First-principles data

amorphous InGaZnO4 with an O vacancy, number of atoms: 168, sample index: 2 / HSE06 + transition-state theory with r2SCAN prefactors (remark: a learned potential made the glass; not checked against measurements) / E_a of defect diffusion in charge state +2, 100–400 °C: 1.13 eV / Arrhenius pre-exponential of the diffusivity as log10(D_0 in cm²/s), q = +2, T = 100–400 °C: -2.1